Computed values

crystal; symmetry; case; functional; remark; result
tetragonal YScAl2; P4/mmm, #123; -; vdW-DF-cx; -; bulk modulus B 71 GPa
orthorhombic La2Ni2Au(100) surface; Cmmm, #65; 7.8 Å thick; hybrid DFT (HSE06); doubtful: it includes the strain energy of another functional's geometry; surface energy per unit area 1.12 J/m2
In4GaTe4Se; Imm2; neutral Te vacancy (site 1 of 4), 30-atom cell; r2SCAN+SOC; -; DOS within ~0.4 eV of EF 0.371 states/eV per atom
orthorhombic Ga2Al2As3Sb; Cmm2, #35; Si dopant on an As site (Si_As) (site 1 of 2), 1 out of 12; DFT (r2SCAN); doubtful; substitutional energy 1.78 eV
rhombohedral Sn2Se3(10-11) surface; R-3c, #167; 8.7 Å thick; PET-OMAD-S (machine-learned potential); -; surface energy per unit area 0.36 J/m2
hexagonal HfSi2; P6_222, #180; -; hybrid DFT (HSE06); -; DOS within ~0.2 eV of EF 0.287 states/eV per atom
orthorhombic Pb4Se3Te(100) surface; Imm2, #44; 12.4 Å thick; DFT (r2SCAN); -; surface energy per unit area 0.14 J/m2
orthorhombic BaSi; Pnma, #62; -; DFT (r2SCAN); -; "lattice parameter a 9.405 Å; unit-cell parameter b 4.135 Å; c-axis length 6.437 Å"
monoclinic Ba2ZnAsSb; P2_1/m, #11; -; hybrid DFT (HSE06); -; volume 35.5 Å³/atom
Cs2HOCl; -; thin (010)-oriented layer, around 9 Å in thickness, indices relative to the ordered structure's axes; HISS; -; IP 6.27 eV
trigonal TiSi2; P3_212, #153; Ni dopant on a Ti site (Ni_Ti), 1 out of 9; hybrid DFT (HSE06); -; substitutional energy 1.95 eV
Co3Al2B2; Cmmm; (100) surface, 5.8 Å film; vdW-DF-C09; doubtful: the cells may differ in a second way, such as a distortion that only some of them made, so their differences needn't come from the stated change; "DOS within ~0.2 eV of EF 0.776 states/eV per atom; spin polarisation in the vicinity of the Fermi level -22.16 %"